Calculated properties

Ga3GeLa2Zn4 in P-4m2; r²SCAN; volume: 19.6 Å³/atom